DFT results

aqueous [VO(C2H5O7P2)(OH)(H2O)2]²⁻ (distorted octahedral, doublet, ligand bound by 2 phosphoryl O, protonated at alcohol O and phosphoryl O; ligand, in any protonation state: 1-hydroxyethane-1,1-diphosphonate) was studied in ωB97M-V/SMD//B3LYP-D4 with no outer waters, where its intrinsic atomic orbital (IAO) charge of the V atom equals 1.40 e, its summed intrinsic-atomic-orbital charge over the 1-hydroxyethane-1,1-diphosphonate ligand equals -2.34 e, its intrinsic atomic orbital (IAO) partial charge of the oxo ligand equals -0.63 e, its IAO fragment charge of the hydroxido ligand equals -0.58 e, its mean IAO partial charge on the H₂O ligands equals 0.08 e and its IAO partial charge of the most positively charged hydrogen atom equals 0.435 e.